Simulation summary

[PBE] AlAuCa (Pnma): V/N = 21.7 Å³ per atom
[r2SCAN] LaTbNi2Si4 (Amm2): V/N = 17.4 Å³ per atom
[LDA] B2In2Ir6Sn3 (P-62m): V/N = 16.0 Å³ per atom
[r2SCAN] Na5(N3)Cl4 (C2/m): V/N = 19.8 Å³ per atom
[r2SCAN+rVV10] O3SbTl3 (P-3m1): V/N = 23.4 Å³ per atom
[r2SCAN+rVV10] AsCaRb (P4/nmm): V/N = 34.4 Å³ per atom
[PBE] L12 ScIr3 (Pm-3m): V/N = 15.3 Å³ per atom
[PBE] NiAs-type NiBi (P63/mmc): V/N = 19.9 Å³ per atom